Computed values

| Crystal | Symmetry | Case | Theory | Remark | Result |
|---|---|---|---|---|---|
| InAlSb2 | P-4m2 | -1.5% biaxial strain in the (001) plane | DFT (LDA) | without LO-TO splitting | top zone-centre optical mode 320 cm⁻¹ |
| tetragonal Mg4AsI5 | I4/mmm | - | PBE+D3(BJ) | - | m_h* (harmonic average over directions) 0.583 m0 |
| YB3O6 | Ibam | +1.2% biaxial strain in the (100) plane | PET-OMat-S (machine-learned potential) | - | mean atomic volume 10.2 Å^3/atom |
| rhombohedral Cs6OCl4 | R-3c | under uniaxial strain of +1% in the [0001] direction | DFT (LDA) | - | m_h* (harmonic average over directions) 4.971 m0 |